{"formula": "wurtzite GaN", "case": "Pt in an interstitial position (Ptᵢ), charge +1, spin 1/2, about C1 symmetry, nucleus: N with 3 Ga at 1.90 to 2.05 Å and 1 Pt at 1.97 Å, 1.97 Å from the atom with the most spin", "xc": "DD-PBE0 on HSE06 geometries", "isotropic ¹⁴N hfcc [MHz]": 8.61, "axial part b of the ¹⁴N hyperfine interaction (A∥ = a_iso + 2b) [MHz]": 12.2, "CQ(¹⁴N) [MHz]": -1.33, "integrated spin magnetization in the atom's Voronoi volume [electrons]": 0.237}
{"formula": "w-AlN", "case": "pair made of a substitutional Ca impurity at the Al site and a substitutional Li impurity at the Al site (Ca_Al–Li_Al), charge 0, spin 1/2, about C1 symmetry, nucleus: N with 4 Al at 1.88 to 1.90 Å, 3.49 Å from the atom with the most spin", "xc": "r2SCAN on HSE06 geometries", "remark": "in a test radical the isotropic part was over 25% off the all-electron value", "isotropic ¹⁴N hfcc [MHz]": 5.92, "axial part b of the ¹⁴N hyperfine interaction (A∥ = a_iso + 2b) [MHz]": 1.79}
{"formula": "h-BN", "case": "pair made of a substitutional Mg impurity at the B site and a substitutional O impurity at the N site (Mg_B–O_N), at the measured lattice, charge +1, spin 1/2, about Cs symmetry, nucleus: N with 3 B at 1.44 to 1.45 Å, 2.43 Å from the atom with the most spin, mean of 2 alike, the lower in isotropic coupling's size of 2 such", "xc": "DD-PBE0 on HSE06 geometries", "isotropic ¹⁴N hfcc [MHz]": 5.05, "axial part b of the ¹⁴N hyperfine interaction (A∥ = a_iso + 2b) [MHz]": 1.71, "integrated spin magnetization in the atom's Voronoi volume [electrons]": 0.027}